First-principles data

formula  symmetry  functional  result
Nd4N2Se3  C2/c  r2SCAN  mean phonon frequency (Nd) 122 cm-1; mean phonon frequency (N) 451 cm-1; mean phonon frequency (Se) 126 cm-1
MgGa2S4  R-3m  r²SCAN+rVV10  mean phonon frequency (Mg) 257 cm-1; mean phonon frequency (Ga) 181 cm-1; mean phonon frequency (S) 258 cm-1
BaBiO<sub>2</sub>Cl  Cmcm  r2SCAN  mean phonon frequency (Ba) 100 cm-1; mean phonon frequency (Bi) 117 cm-1; mean phonon frequency (O) 379 cm-1; mean phonon frequency (Cl) 111 cm-1
RbIn(SeO<sub>3</sub>)<sub>2</sub>  Pnma  r2SCAN  mean phonon frequency (Rb) 74 cm-1; mean phonon frequency (In) 167 cm-1; mean phonon frequency (Se) 253 cm-1; mean phonon frequency (O) 424 cm-1